Simulation summary

CGaSc₃ (Pm-3m) by DFT-r2SCAN -> calculated E_gap 0.00 eV
AsPdSm (P6₃mc) by DFT-HSE06 (remark: 4f levels left out) -> calculated E_gap 0.00 eV
CeSTe (Pnma) by DFT-HSE06 -> calculated E_gap 0.00 eV
BPrPt₃ (P4mm) by DFT-r2SCAN (remark: 4f levels left out) -> calculated E_gap 0.00 eV
Pt₂Te (P6₃/mmc) by DFT-HSE06 -> calculated E_gap 0.00 eV
Rb₂Te₄TlU (P2/m) by DFT-HSE06 -> calculated E_gap 0.00 eV
CdNpO₆Sr₂ (P2₁/c) by DFT-HSE06 -> calculated E_gap 3.80 eV
Fe3PdP2 (Pmc21) by DFT-HSE06 -> calculated E_gap 0.00 eV
PdRh₄Ru₂ (R-3m) by DFT-HSE06 -> calculated E_gap 0.00 eV
KCd(CO3)2 (C2/c) by DFT-HSE06 -> calculated E_gap 0.00 eV
Pd₃S₂ (C2/c) by DFT-r2SCAN -> calculated E_gap 0.00 eV
Mg₂P₇Rh₁₂ (P-6) by DFT-r2SCAN -> calculated E_gap 0.00 eV
Tl2InCrCl6 (R-3) by DFT-HSE06 -> calculated E_gap 2.37 eV
Mo₂NdO₈Tl (P4/nnc) by DFT-HSE06 (remark: 4f levels left out) -> calculated E_gap 4.60 eV
Br₄Cs₂Cu (Pnma) by DFT-HSE06 -> calculated E_gap 1.92 eV
Ba₃N₇P₃ (P2/c) by DFT-HSE06 -> calculated E_gap 3.92 eV
CrIrO4 (P2/c) by DFT-HSE06 -> calculated E_gap 0.00 eV
Y(HSeO₃)(SeO₃)·2H₂O (P2₁2₁2₁) by DFT-HSE06 -> calculated E_gap 6.14 eV
InO₈RbW₂ (P-3m1) by DFT-HSE06 -> calculated E_gap 6.33 eV
CaMnOSe (Cmc2₁) by DFT-HSE06 -> calculated E_gap 3.25 eV
Ag₃F₂O₂ (C2/m) by DFT-HSE06 -> calculated E_gap 0.58 eV
TiFe2Pt8 (C2/m) by DFT-r2SCAN -> calculated E_gap 0.00 eV
RhY₃Zn₂ (Cmmm) by DFT-r2SCAN -> calculated E_gap 0.00 eV
C₉H₁₀ClNO₂ (P-1) by r2SCAN+rVV10 -> calculated E_gap 2.21 eV
C₁₅H₁₉NO₄S (P2₁) by DFT-HSE06 -> calculated E_gap 5.04 eV
K₃O₆SbSr₂ (C2/m) by DFT-HSE06 -> calculated E_gap 4.01 eV
FeMn₂O₆Ta (R3) by DFT-HSE06 -> calculated E_gap 2.83 eV
Au₆Mg₂Pt (C2/m) by DFT-HSE06 -> calculated E_gap 0.00 eV
CuS₄YZr (Imma) by DFT-HSE06 -> calculated E_gap 0.81 eV
Cl₃CsPd (Pm-3m) by DFT-HSE06 -> calculated E_gap 1.39 eV
N₂Na₂Si (Ibam) by DFT-r2SCAN -> calculated E_gap 2.88 eV
(C₄H₁₀N₂)(C₆H₆O₂) (P-1) by DFT-HSE06 -> calculated E_gap 4.15 eV